formula & symmetry & functional & mean Br-site bond distance (CN = 3) [Å] \\
\hline
Sr2MgBr6 & C2/m, no. 12 & r2SCAN+D3(BJ) & 2.992 \\
MgSn2Br6 & C2/m, no. 12 & r2SCAN+rVV10 & 2.911 \\
CuInBr4 & C2/m, no. 12 & r2SCAN+D3(BJ) & 2.688 \\